DFT results

* Zr2ScNi3 in No. 71: MACE-MPA-0 (machine-learned potential) (remark: without LO-TO splitting) highest zone-center phonon 224 cm-1